When tetragonal VMoO$_5$ (space group P4/n, #85) (bands: r2scan) is calculated with r2SCAN, the frontier d-band width is 0.84 eV, the maximum hopping amplitude t$_{max}$ of the frontier d bands is 0.100 eV, the effective lattice dimensionality set by the strong intersite hopping amplitudes is 2 and the energy spread of the frontier d-orbital levels is 0.00 eV.
When Cu2ZnO3 (space group F222) is calculated with PBEsol, the frontier d-band width is 1.60 eV, the maximum hopping amplitude t$_{max}$ of the frontier d bands is 0.160 eV, the effective lattice dimensionality set by the strong intersite hopping amplitudes is 2 and the energy spread of the frontier d-orbital levels is 0.00 eV.
We ran r2SCAN on rhombohedral K$_2$Cu$_3$Cl$_2$F$_6$ (space group R$\bar{3}$m, #166) (bands: r2scan) and found that its frontier d-band width is 0.90 eV, its maximum hopping amplitude t$_{max}$ of the frontier d bands is 0.144 eV, its effective lattice dimensionality set by the strong intersite hopping amplitudes is 2 and its energy spread of the frontier d-orbital levels is 0.17 eV.
When monoclinic CuAsF$_5$ (space group P2$_1$, #4) is calculated with PBEsol, the frontier d-band width is 1.28 eV, the maximum hopping amplitude t$_{max}$ of the frontier d bands is 0.164 eV, the effective lattice dimensionality set by the strong intersite hopping amplitudes is 2 and the energy spread of the frontier d-orbital levels is 0.00 eV.
When orthorhombic PbV$_2$O$_5$ (space group Pmmn, #59) is calculated with PBEsol, the frontier d-band width is 1.12 eV, the maximum hopping amplitude t$_{max}$ of the frontier d bands is 0.177 eV, the effective lattice dimensionality set by the strong intersite hopping amplitudes is 0.00 and the energy spread of the frontier d-orbital levels is 0.00 eV.